Calculated properties

We ran r²SCAN on a Ga atom (bonded to 4 O at 1.83 to 1.93 Å) in low-density amorphous structure of InGaZnO4 at 5.53 grams per cubic centimetre (pristine, quenched model 3) (remark: such values missed their lab check; a learned potential made the glass; the sign means little, as η is near 1) and found that its ⁷¹Ga quadrupole coupling C_Q (eQV_zz/h) is -15.7 MHz and its EFG tensor asymmetry is 0.98.